DFT-PBEsol gives β-Bi2O3 a magnetic moment per atom of 0.00 μB per atom.
r2SCAN+U gives monoclinic KNaMo2O4 (C2/m) a magnetic moment per atom of 0.00 μB per atom.
DFT-r2SCAN gives monoclinic MgSiSe3 (Cm) a magnetic moment per atom of 0.00 μB per atom.
r2SCAN+rVV10 predicts that Ra6Pt2TlBi (Pmn21) has a magnetic moment per atom of 0.00 μB per atom.